Computed values

formula  symmetry  functional  shortest center-to-vertex distance in the Sn coordination polyhedron [angstrom]  longest Sn bond length in the first coordination shell [angstrom]
Sn2AgNi  No. 11  DFT-PBEsol  2.638  3.412